## SnAt2, free-standing 2D crystal
HISS results
ionization potential: 6.16 eV

## orthorhombic V5Al (Cmmm, No. 65)
BEEF-vdW results
remark: doubtful: it includes the strain energy of another functional's geometry
formation energy: -0.10 eV/atom

## tetragonal ScTe (P4/nmm, No. 129), (110) face, 11.3 Å thick film
DFT (PBEsol) results
density of states within about 0.2 eV of the Fermi level: 0.747 states/eV per atom

## monoclinic Ti2Ru3BiSb (Cm, No. 8)
hybrid DFT (HSE06) results
volume: 17.0 Å³/atom